Calculated properties

Sc2InAl2N5 (I4/mmm) / PBEsol (remark: doubtful) / harmonic mean of the directional hole effective masses 0.327 m_0
ZnCdLi₂P₂ (R3m, #160) / PBEsol / computed smallest direct gap 0.778 eV
WTiO4 (Cmmm), +0.75% biaxial strain in the (001) plane / PET-OMAD-S (machine-learned potential) / strain energy Es 1.441 meV per atom / direction-averaged in-plane stress σip (positive for tension) 2.940 GPa
V₂NdPbO₅ (P4/mmm, #123) / PET-OMat-S (machine-learned potential) / volume 13.6 A^3/atom
CdMgGeSiO₆ (R3, #146) / PBEsol / ΔHf -2.18 eV/atom
PdCuAl2 (P-3m1) / AM05 / density of states N(E) averaged over approximately EF ± 0.2 eV 0.448 states/eV per atom / average band velocity magnitude at EF 8.215 10⁵ m/s
CoIrNi2Si8 (R-3m), +2% uniaxial strain along [0001], other dimensions held / r2SCAN (remark: doubtful: it includes the strain energy of another functional's geometry) / strain energy Es 5.281 meV per atom
GaAs (gallium(III) arsenide) (P6₃/mmc, #194) / CHGNet 0.3.0 (machine-learned potential) / elastic Debye temperature θD 123.4 K [experimental value: GaAs (F-43m): Debye temperature 360 K (300 K)]